Calculated properties

When Pb₂Se₃ (R-3m, #166) (at the lattice parameters of Sn₂Se₃) is calculated with rVV10, the mean density of states in a window of roughly ±0.2 eV centred on E_F is 0.563 states/eV per atom. We ran PBEsol on HgNaF₃ (R3c, #161) and found that its lowest zone-center optical phonon frequency (negative if imaginary) is 80.32 cm^-1. When GaY₈Sb₃Te₄ (R-3m, #166) is calculated with r2SCAN, the volume per atom is 29.4 Å3/atom. When HfK₂HF₅ (Amm2, #38) (at 4 GPa) is calculated with r2SCAN, the theoretical bandgap energy is 5.82 eV. When RuAsSe (P2₁, #4) (biaxially strained by +3% in the (001) plane) is calculated with r²SCAN-L, the volume per atom is 18.9 Å3/atom. We ran HSE06+D3 on InSiS₃ (P-31m, #162) (+2% uniaxial deformation along [1-100]) and found that its volume per atom is 22.5 Å3/atom. When Ta5C3P2 (R-3m) (-1.5% uniaxial strain along [0001]) is calculated with PBEsol, the mean density of states in a window of roughly ±0.2 eV centred on E_F is 0.281 states/eV per atom, the elastic strain energy is 2.858 meV per atom and the axial stress under uniaxial loading (tensile positive) is -4.837 GPa. We ran MACE-MPA-0 (machine-learned potential) on Li₃AsSe₄ (P-43m, #215) and found that its polycrystalline shear modulus in the Voigt-Reuss-Hill approximation is 9.50 GPa, its Young's modulus (Voigt–Reuss–Hill average) is 24.43 GPa, its C11 is 29.08 GPa, its C12 is 13.89 GPa, its C44 is 11.05 GPa and its Hill-averaged Poisson ratio is 0.285. We ran PBEsol on Sn₂Au₃Ni₃ (Pm, #6) and found that its volume per atom is 15.4 Å3/atom. When ordered CdAl₀.₅In₁.₅Se₄ (R-3m, #166) is calculated with BEEF-vdW (remark: doubtful), the directional harmonic mean hole mass ⟨1/m_h*⟩⁻¹ is 0.926 mₑ. We ran vdW-DF3-opt1 on Co₄WNb₅ (P4/mmm, #123) and found that its mean density of states in a window of roughly ±0.2 eV centred on E_F is 1.105 states/eV per atom. When PtNi6AgAl8 (Cmmm) is calculated with PBEsol+SOC, the mean density of states in a window of roughly ±0.4 eV centred on E_F is 0.378 states/eV per atom. When ordered CsTa₀.₇₅Nb₀.₂₅O₃ (Im-3m, #229) is calculated with HSE06, the crystallographic density D_x is 8.198 g/cm3, the mean NN distance is 2.219 angstrom, the cell length a is 8.197 angstrom and the average distance from the Cs site to its 12 nearest neighbors is 2.898 angstrom. We ran DD-r²SCANH on Pb₂NaF₅ (I4/mmm, #139) and found that its theoretical minimum direct band gap is 6.736 eV. When ordered MnAu₅Al₀.₅In₀.₅ (I4/mmm, #139) (ferromagnetic (101) planes stacked antiferromagnetically) is calculated with PBEsol, the crystallographic density D_x is 14.53 g/cm3 and the mean NN distance is 2.756 angstrom. We ran r2SCAN on Cd₂Ag₃AsO₆ (C2/m, #12) and found that its crystallographic density D_x is 7.074 g/cm3, its mean NN distance is 1.987 angstrom, its cell length a is 5.596 angstrom, its b-axis length is 9.755 angstrom, its cell parameter along the c axis is 6.512 angstrom and its angle β between the conventional lattice vectors a and c is 108.2 degrees. When Ni₇Pt₂Co₂ (C2/m, #12) is calculated with r2SCAN (remark: doubtful: it includes the strain energy of another functional's geometry), the formation enthalpy is -0.04 eV atom⁻¹. We ran PBEsol on Zn₃LiKO₄ (Cm, #8) (biaxially strained by +1% in the (001) plane) and found that its directional harmonic mean hole mass ⟨1/m_h*⟩⁻¹ is 1.040 mₑ, its elastic strain energy is 0.848 meV per atom and its ⟨σ_∥⟩ (tension positive) is 1.205 GPa. We ran MS-PBEl on FeMo₄Cr₅ (P4/mmm, #123) and found that its net magnetic moment μ is 0.18 μB/atom. We ran vdW-DF-cx on RhNi₄ (I4/m, #87) and found that its mean density of states in a window of roughly ±0.2 eV centred on E_F is 1.419 states/eV per atom, its spin polarization P close to the Fermi level is -54.03 % and its maximum site-projected spin moment is 0.725 μB. We ran HSE06+D3 on ScSb₃Se₄Te₂ (Cm, #8) (-3% uniaxial deformation along [010]) and found that its cell length a is 20.30 angstrom, its b-axis length is 3.894 angstrom, its cell parameter along the c axis is 7.327 angstrom, its crystallographic density D_x is 5.654 g/cm3, its mean NN distance is 2.708 angstrom and its d_min(Se–first shell) is 2.641 angstrom. When Fe₃Ce₂LaGe₉ (Fmm2, #42) (+1.5% biaxial strain parallel to (001), zero out-of-plane strain) is calculated with r2SCAN, the mean NN distance is 2.462 angstrom, the d_min(Ge–first shell) is 2.256 angstrom and the longest Ge–X distance (X = first-shell neighbor) is 2.356 angstrom. We ran PET-OMAD-S (machine-learned potential) on V₂Mo₂C₃ (R3m, #160) and found that its formation enthalpy is -0.34 eV atom⁻¹. When ordered Ag₂Si₀.₅Ge₀.₅S₃ (P1, #1) is calculated with PBEsol, the directional harmonic mean hole mass ⟨1/m_h*⟩⁻¹ is 0.471 mₑ. When SnRaCl₆ (R-3, #148) is calculated with TASK, the theoretical minimum direct band gap is 3.990 eV. We ran LAK on Al₂Ga₅Sb₇ (I-4m2, #119) and found that its theoretical bandgap energy is 0.98 eV. Experiment gives FeS (phase not stated) a formation enthalpy of -102 kJ/mol (298 K). When ferrous sulfide (P6₃/mmc, #194) is calculated with r²SCAN+rVV10 (remark: doubtful: a missing or small moment may come from starting with too little spin, or none), the formation enthalpy is -0.22 eV atom⁻¹. When Bi₂AuAgSr₂ (P-4m2, #115) is calculated with r2SCAN, the mean density of states in a window of roughly ±0.2 eV centred on E_F is 0.056 states/eV per atom. We ran TM on Co₇Ir₅ (P3m1, #156) (remark: not the ground state) and found that its net magnetic moment μ is 1.11 μB/atom. We ran r2SCAN on Cd₃Au₄Sc₂ (P-3m1, #164) and found that its mean density of states in a window of roughly ±0.2 eV centred on E_F is 0.495 states/eV per atom. When FeRuZrGe (F-43m, #216) is calculated with PBEsol+DMFT, the largest long-lived d-shell local moment in the paramagnetic state is 0.097 μB and the largest instantaneous d-electron local moment is 1.678 μB. When YMgNaI₆ (P312, #149) (at the lattice parameters of NaMgBiI₆) is calculated with AM05, the theoretical bandgap energy is 2.85 eV.